Simulation summary

amorphous Ga-Zn oxide (Ga:Zn = 1:5), Zn atom (neighbours O at 1.91, 1.92 and 1.98 Å; nearest metal Zn at 2.60 Å; 1.93 Å from the defect) at an O vacancy holding one H (charge 0; as H on metal; the missing O was bonded to 4 Zn; nearest metals Zn at 1.9 Å, Zn at 1.9 Å, Zn at 2.2 Å, Zn at 2.7 Å and Zn at 2.9 Å)
functional: LAK on r2SCAN geometries
remark: not checked against measurements; a learned potential made the glass; it may ionize in a larger cell; the isotropic part lacks core polarization; this form is never the stable one in HSE06
isotropic ⁶⁷Zn hyperfine coupling: 220 MHz
principal ⁶⁷Zn hyperfine value (smallest in size): 207 MHz
principal ⁶⁷Zn hyperfine value (middle in size): 211 MHz
principal ⁶⁷Zn hyperfine value (largest in size): 241 MHz

a-InZnO (In:Zn = 1:3), Zn atom (neighbours O at 1.85, 1.87 and 2.04 Å; nearest metal Zn at 2.87 Å; 2.71 Å from the defect) at an O vacancy holding one H (charge 0; as H on metal; the missing O was bonded to 4 Zn; nearest metals Zn at 1.9 Å, Zn at 2.1 Å, Zn at 2.1 Å, Zn at 2.7 Å and Zn at 3.3 Å)
functional: HSE06 on r2SCAN geometries
remark: not checked against measurements; a learned potential made the glass; the structure isn't a minimum in HSE06; it may ionize in a larger cell; the isotropic part lacks core polarization; this form is never the stable one in HSE06
isotropic ⁶⁷Zn hyperfine coupling: 110 MHz
principal ⁶⁷Zn hyperfine value (smallest in size): 100 MHz
principal ⁶⁷Zn hyperfine value (middle in size): 104 MHz
principal ⁶⁷Zn hyperfine value (largest in size): 125 MHz